First-principles data

crystal  symmetry  case  method  remark  result
a free-standing (-111) film of 8 cation layers cut from monoclinic (P21/c) Hf0.5Zr0.5O2  -  Hf and Zr in alternate planes, with 4 H2O taken up on each face per 44 Å² cell  PBEsol on r²SCAN+rVV10 geometries  not checked against measurements; some molecules are loosely bound and turn easily; sensitive to the arrangement of H  abs. face-to-face vacuum-level offset 0.03 eV
MoO<sub>2</sub>Cl<sub>2</sub> adsorbed at the bare (100) facet of MgO  -  molecularly adsorbed at 0.71 per nm²  r²SCAN+rVV10  a bond of the surface opens  surface deformation energy 1.25 eV; molecular deformation energy on adsorption 1.65 eV; interaction term of the adsorption energy, with adsorbate and surface in their deformed geometries -4.73 eV; E<sub>ads</sub>,nl (nonlocal dispersion part of the adsorption energy) -0.36 eV; ΔZPVE upon adsorption 0.04 eV; highest harmonic wavenumber of the adsorbate 962 1/cm
In/W co-substituted rutile TiO<sub>2</sub> (2 In and 1 W per 8 f.u., each replacing one Ti)  -  T = 0 K, single domain, strain fixed at the zero-stress geometry, most favorable configuration found, SG Imm2, ideal rutile cell axes, a ≤ b  PBEsol  the same calculation in r2SCAN+rVV10 missed its lab check; a very soft mode makes the permittivity uncertain along one axis; the cell is polar, so this may be a frozen ferroelectric's response; undoped rutile TiO2 comes out much too soft  lowest principal value of the static dielectric constant κ 23.6; intermediate principal component of the diagonalized static dielectric tensor 69.9; static dielectric constant κ along the highest-permittivity principal axis 405
P at the Σ3 (112)[1-10] symmetric tilt grain boundary in fcc Cu  -  substituting for Cu, 1.6 solute atoms per nm²  LAK + Landauer transport  the same calculation in r2SCAN missed its lab check on pure metals' clean boundaries; may not be converged  added area-specific resistance vs. the undoped boundary 0.176 fΩ m²; RA 0.285 fΩ m²; electron reflection coefficient R (mean) 24.3 %; Landauer conductance per unit area 0.8517 ×10¹⁵ S/m²
hexagonal TaSi<sub>2</sub>  P6<sub>2</sub>22  interstitial magnesium diffusion  r²SCAN  -  Bader charge on Mg at the saddle point 1.53 e; Mg magnetic moment at the saddle point 0.0 Bohr magnetons; saddle-point relaxation volume 21.6 Å^3; shortest Mg–Si separation in the transition-state geometry 2.31 angstrom; shortest Mg–Ta separation in the transition-state geometry 2.58 angstrom
hydroxylated (0001) surface of α-Al<sub>2</sub>O<sub>3</sub> with a bridging OH density of 15.3 nm⁻²  -  C atom (in C8H8O2Ru; bonded to O and Ru; one of 2 alike) of the adsorbed product of the step Ru(chd)(CO)3 → Ru(chd)(CO)2* + CO (chd = 1,3-cyclohexadiene), coverage = 0.73/nm2  r²SCAN ΔSCF on r²SCAN+rVV10 geometries  not checked against measurements; the product may have lower forms  core-level C 1s binding-energy shift (relative to C bonded to O and Ru in gaseous Ru(chd)(CO)3) -1.95 eV; initial-state part of the C 1s shift (relative to C bonded to O and Ru in gaseous Ru(chd)(CO)3) -1.09 eV; final-state (screening) part of the C 1s shift (relative to C bonded to O and Ru in gaseous Ru(chd)(CO)3) -0.86 eV
Cu-terminated C2/m CuAl(20-1) with a flat, clean surface  -  cut with its top layer 0.84 Å above the next (Al) layer, primitive surface cell, cell with β = 125°  r²SCAN  -  surface interlayer relaxation Δd<sub>12</sub>/d<sub>0</sub> (negative for contraction) -50.2 %
Si(111), with one H on each top Si atom, after adsorbing 1.7 HF per nm²  -  reaction HF(g) → HF(surface, split or whole), 1.15 nm² cell  RPBE//r²SCAN+rVV10  r2SCAN+rVV10 missed its lab check on metals; a rebuilt layer, which a real surface needn't reach  coverage-averaged reaction energy, 0 → this coverage -0.54 eV; mean reaction energy between 0.9 nm⁻² and this coverage -0.90 eV
ligand dissociation MoO(acac)* → acac* + MoO* on the (321) facet of Mo  -  acac: acetylacetonate  RPBE//rev-vdW-DF2  this method puts whole depositions too far uphill  ΔE of reaction with adsorbates at infinite separation -0.06 eV
electron-impact cracking of NH<sub>2</sub>OH gas to NH<sub>2</sub>⁺ + OH + 2e⁻  -  parent molecule: hydroxylamine  B2GP-PLYP-D3(BJ)//ωB97X-D3(BJ)  this method's mean absolute error is over its lab check's limit  0 K thermochemical limit for the reaction 13.61 eV
zinc-blende GaAs  F-43m  calcium dopant on a gallium site, defect charge -1, carrier-phonon scattering not included  HSE06 (partly with r²SCAN force constants) + T-matrix and Boltzmann transport  the same calculation in r2SCAN missed its lab check on dopants that give free carriers; the defect's scattering is probably a little low; from a small supercell, whose images affect the defect strongly  lattice thermal conductivity at room temperature for a defect concentration of 1 × 10¹⁷ cm⁻³ 46.0 W/(m·K); phononic thermal conductivity at room temperature with 1 × 10¹⁸ defects per cubic centimeter 44.4 W/(m·K); lattice thermal conductivity at room temperature for a defect concentration of 1 × 10¹⁹ cm⁻³ 37.2 W/(m·K); lattice heat conductivity for 1 × 10²⁰ defects per cubic centimetre at room temperature 22.1 W/(m·K); k<sub>L</sub> (300 K, defect conc. 1e21 cm⁻³) 8.67 W/(m·K)
gaseous Ga(CH2tBu)Cl2  -  name: dichloro(neopentyl)gallium  ωB97M-V without VV10//ωB97X-D3(BJ)  -  net dipole moment 3.36 D
wurtzite GaN  -  palladium dopant on a gallium site, net magnetization 3 μB (q = 0), 2 μB (q = -1)  DD-r²SCAN + one-dimensional multiphonon theory with HSE06 coupling  from an extrapolated curve; depends on where the coupling is taken; such values missed their lab check badly, and real capture can be far faster  direct nonradiative multiphonon electron capture cross section at room temperature, initial charge state 0 1.5e-21 cm²
Si2ON2  Cmc21  H on O's site  DD-RSH-CAM  -  shortest H–Si separation, defect charge +1 1.72 angstrom; distance of the H atom from the lattice site, charge +1 0.14 angstrom; shortest H–Si separation, defect charge 0 1.71 angstrom; distance of the H atom from the lattice site, charge 0 0.05 angstrom; shortest H–Si separation, defect charge -1 1.56 angstrom; distance of the H atom from the lattice site, charge -1 1.61 angstrom
gas-phase electron-impact dissociative ionization TeCl<sub>3</sub> + e⁻ → Cl⁺ + TeCl<sub>2</sub> + 2e⁻  -  -  CCSD(T)//ωB97X-D3(BJ)  not checked against measurements  0 K thermochemical limit for the reaction 14.40 eV
amorphous InGaZnO4 of low density (5.24 g/cm³)  -  In atom (bonded to 5 O; to 6 O without the defect; 2.85 Å from the defect) at interstitial H (charge -1; as a hydroxyl; nearest metals Ga at 2.5 Å, In at 2.6 Å, In at 2.9 Å, Ga at 2.9 Å and In at 3.0 Å)  r²SCAN  such values missed their lab check, which had only other elements; a learned potential made the glass; metals trap two of the electrons, and in HSE06 such forms are almost never as stable as charge +1; includes a lasting rearrangement of the glass  indium-115 quadrupolar coupling C_Q 150 MHz; asymmetry parameter η of the electric field gradient tensor 0.28
wurtzite AlN with substitutional Ca on 12.5% of cations, charge-compensated by N vacancies on 4.17% of the N sublattice  -  stress-free, Al<sub>42</sub>Ca<sub>6</sub>N<sub>46</sub> SQS supercell, one configuration  PBEsol  -  longitudinal sound velocity v<sub>33</sub>^D 9.49 km/s
4H-SiC  -  palladium dopant on a silicon site, minimum-energy configuration at every charge state  r²SCAN  not checked against measurements  Ω<sub>rel</sub> at q = 0 6.5 Å^3; strain derivative of the formation energy in charge state 0 under tensile biaxial strain in the (001) plane -133 meV/%; lowest slope of formation energy vs. tensile strain among defect orientations, uniaxial stress along [100], charge 0 -64 meV/%; strain derivative of the defect formation energy for uniaxial stress along [100] (tensile strain positive), charge state 0, maximum over defect orientations -31 meV/%
gas-phase protolysis Rh(cod)Cp + N2H4 → Rh(NH2NH)(cod) + CpH  -  cod: 1,5-cyclooctadiene  ωB97X-D3(BJ)  -  Rh–C interatomic distance for the bond that reacts in the first reactant 2.22 angstrom; Mayer bond order of the reacting Rh-C bond in the first reactant 1.81; Hirshfeld partial charge on the Rh atom of the first reactant 0.35 e; bond distance d(H–N) (reactant 2, reacting bond) 1.02 angstrom; Mayer's bond order for the reacting hydrogen-nitrogen bond in the second-listed reactant 0.99
a-SiO<sub>2</sub> with a surface OH coverage of 4.1 per nm²  -  H2 adsorbed on a full inhibitor layer of pivalic acid (bound by tBuCOOH + OH* → C5H9O2* + H2O; 2.8 per nm²), 1.45 nm² periodic slab model  transition-state theory on optB88-vdW//r²SCAN+rVV10  r2SCAN+rVV10 missed its lab check on layers' densities and losses; one patch of a glass that a learned potential made; the slab has a lower form  activation energy of non-dissociative desorption at 250 °C (Arrhenius) 0.09 eV; base-10 logarithm of the rate constant for desorption of the intact molecule in s⁻¹ at 150 °C 11.6; base-10 logarithm of the rate constant for desorption of the intact molecule in s⁻¹ at 250 °C 11.8; base-10 logarithm of the rate constant for desorption of the intact molecule in s⁻¹ at 350 °C 11.9; base-10 logarithm of the rate constant for desorption of the intact molecule in s⁻¹ at 450 °C 12.0
a-HfO<sub>2</sub> with a surface OH coverage of 6.7 per nm²  -  H2O adsorbed on a full inhibitor layer of ethanethiol (bound by EtSH + OH* → C2H5S* + H2O; 3.3 per nm²), 1.19 nm² periodic slab model  HSE06-D3(BJ)//r²SCAN+rVV10  r2SCAN+rVV10 missed its lab check on layers' densities and losses; one patch of a glass that a learned potential made; the reference surface relaxed to a lower form  molecular adsorption energy (negative if bound) -0.65 eV
bare β-Si3N4(0001)  -  C atom (in C3H8Si; bonded to 3 H and Si; one of 2 alike) of reacted SiMe3Cl (split into C3H8Si (on N and Si), H (on N) and Cl (on Si)), coverage 0.67 per nm²  HSE06 ΔSCF on r²SCAN+rVV10 geometries  not checked against measurements; the surface is metastable, as it has a lower form; other products may be lower  core-level shift (CLS) of C 1s relative to the C atom with 3 H and one Si as nearest neighbors in the free Me3SiCl molecule -0.76 eV
gas-phase reaction FeCpI(CO)2 → FeCpI(CO) + CO  -  -  a collision-limit estimate on CCSD(T)//PBE0-D3(BJ)  not checked against measurements; a ground state's spin is unsure; a large T1 diagnostic  log10 of an upper bound on the high-pressure rate constant in s⁻¹ at 200 °C 2.4; log10 of an upper bound on the high-pressure rate constant in s⁻¹ at 300 °C 5.3; log10 of an upper bound on the high-pressure rate constant in s⁻¹ at 400 °C 7.3
2H-AlN  -  interstitial boron, q = +3, defect density 1×10²⁰ cm⁻³, without phonon-carrier scattering, orientational average  r²SCAN + T-matrix and Boltzmann transport  this method missed its lab check on dopants that give free carriers; the defect's scattering is probably a little low  lattice thermal conductivity at room temperature with defect scattering from force-constant changes only (defect mass neglected) 139 W/(m·K)